PBEsol (partly with r²SCAN force constants) + T-matrix and Boltzmann transport run on 4H-SiC, hydrogen on the carbon site, 4H polytype, quasi-cubic (k) C site, charge +1, H relaxed off the site, no free-carrier scattering, averaged over directions (remark: the same calculation in r2SCAN missed its lab check on dopants that give free carriers; the defect's scattering is probably a little low; from a small supercell, whose images affect the defect strongly; rough, as an atom is too loosely held to be harmonic) finished: lattice thermal conductivity κL (300 K, 1e17 defects/cm³) = 421 W/(m K), kL (300 K, defect conc. 1e18 cm⁻³) = 390 W/(m K), phonon contribution to the thermal conductivity at room temperature with 1 × 10¹⁹ defects per cm³ = 279 W/(m K), lattice thermal conductivity at room temperature for a defect concentration of 1 × 10²⁰ cm⁻³ = 119 W/(m K)